Simulation summary

C16H14Br2CuN2O4 in C2/c by r2SCAN+rVV10 → magnetization M 0.03 μB/atom
YNiIn in P-62m by r2SCAN → formation energy per atom -0.55 eV per atom
Zr3Zn3Ga2 in Cmcm by r2SCAN → number of electrons in occupied 4d states per Zr atom 3.3, centroid of the occupied Zr 4d PDOS (EF = 0) -1.54 eV, number of electrons in occupied 3d states per Zn atom 9.9, centroid of the occupied Zn 3d PDOS (EF = 0) -7.30 eV, number of electrons in occupied 4s states per Ga atom 1.3, centroid of the occupied Ga 4s PDOS (EF = 0) -6.80 eV
Sc2V3Ge4 in Pnma by r2SCAN → site-projected magnetic moment of Sc 0.00 Bohr magnetons
La3AlO6 in Cmc2_1 by r2SCAN → CBM effective mass 2.80 mₑ
Ca2Au7Sn2 in C2/m by r2SCAN → electric field gradient Vzz at Ca 3.31 ×10²¹ V/m², EFG asymmetry (Ca) 0.37, absolute value of the nuclear quadrupole coupling constant of calcium 3.27 MHz, highest Ca NQR frequency 0.690 MHz, electric field gradient Vzz at Sn 22.2 ×10²¹ V/m², EFG asymmetry (Sn) 0.11
LaMgPd4Sn2 in R-3m by r2SCAN → ρλ figure of merit along the worst transport axis 26.0 ×10⁻¹⁶ Ω m²
Zr2SbS in R3m by r2SCAN → nearest-neighbour bond length d(Zr–S) 2.57 angstrom, nearest-neighbour bond length d(Zr–Sb) 2.95 angstrom